Computed values

Compound; Space group; Case; Method; Result
In4Se3S; Pm; -; rVV10; "G_H 14.19 GPa; polycrystalline Young's modulus (Hill) 36.57 GPa; Poisson's ratio (Hill) 0.288"
Zn2Ni6Ge; P-62m; neutral vacant Ni site (Vac_Ni) (13-fold site), 27-atom cell; DFT-r2SCAN; density of states N(E) averaged over approximately E_F ± 0.4 eV 0.819 states/eV per atom